compound	space group	system	theory	remark	surface energy [J m-2]
Au1 Hf1 In1 Pd1 (111) surface	F-43m, no. 216	-	r²SCAN	-	1.34
ScTiN2	I41/amd	(001) surface	r²SCAN	-	1.44
Sr2Ca2GeTe2	Fdd2	(111) surface	r²SCAN+rVV10	may be polar	0.71
La7IrO12	R-3	(31-42) surface	r²SCAN	-	1.06
Hg5 In2 Te8 (112) surface	I-4m2, no. 119	-	r²SCAN+rVV10	-	0.31
KGd2H2S2	R-3m	(01-15) surface	r²SCAN	-	0.51
Au1 N2 Re1 (10-10) surface	P63/mmc, no. 194	-	GGA-PBEsol	-	2.25
Au3 Cu1 Na1 Si4 Y3 (11-22) surface	P63/mmc, no. 194	-	GGA-PBEsol	-	1.20
Rh12Pt2As7	R-3	(0001) surface	r²SCAN	-	1.50
RuNbO4	P21/c	(10-3) surface	r²SCAN	-	1.39
Au5 Zn1 (131) surface	Cmmm, no. 65	-	r²SCAN	-	0.88
Heusler Pd2HfSn (111) surface	Fm-3m, no. 225	-	GGA-PBEsol	-	1.50
Ge6 Ni1 Sc2 (021) surface	Cmmm, no. 65	non-spin-polarized	r²SCAN	-	1.17
As2 Ca8 S5 (001) surface	C2/m, no. 12	-	r²SCAN	-	0.68
TlYW2O8	I-4	(112) surface	r²SCAN	-	0.23
N4 Ti1 Zr2 (301) surface	Pnma, no. 62	-	r²SCAN	may be polar	1.65
tetragonal Mo2N (105) surface	-	-	r²SCAN	-	2.42
Bi1 K3 Te3 (210) surface	P213, no. 198	-	r²SCAN+rVV10	-	0.35
C14 ZrAl2	P63/mmc	(21-30) surface	r²SCAN	-	1.81
La1 Na1 O15 Sr3 Ti5 (100) surface	I-42m, no. 121	-	r²SCAN	-	1.13
CaNiGe	P4/nmm	(001) surface, no spin	r²SCAN	-	0.51
Al1 In1 Rh2 (110) surface	Fm-3m, no. 225	-	r²SCAN+rVV10	-	1.70
Ba4 Ca4 F19 H5 Sr4 (114) surface	C2, no. 5	-	r²SCAN	-	0.58
orthorhombic SiSe2 (120) surface	-	-	r²SCAN+rVV10	-	0.13
Al2 Cr3 N6 (0001) surface	P6322, no. 182	-	r²SCAN	-	2.77
As4 Ge3 Mn17 (001) surface	P4mm, no. 99	-	r²SCAN	-	0.86
Ni4 Sc1 Si1 (112) surface	Cccm, no. 66	non-spin-polarized	r²SCAN	-	2.21
Cs5 Pt1 Rb1 Te2 (120) surface	Amm2, no. 38	-	r²SCAN+rVV10	-	0.30
O4 Rb3 V1 (210) surface	Pnma, no. 62	-	r²SCAN	-	0.32
Ag1 Cu2 O4 (100) surface	C2/m, no. 12	-	r²SCAN	-	0.27
Ge1 N2 Sc1 Ti2 (10-10) surface	P63mc, no. 186	-	r²SCAN	-	1.39
V1 W1 (010) surface	Imma, no. 74	-	r²SCAN	-	3.17